DFT results

MgSc2Fe(110) in P4/mmm, 6.6 Å thick layer
functional: DFT-PBEsol
density of states within about 0.2 eV of the Fermi level: 1.320 states/eV per atom

BaZn2Bi2(100) in I4/mmm, 10.0 Å thick layer
functional: BLYP
density of states within about 0.2 eV of the Fermi level: 0.188 states/eV per atom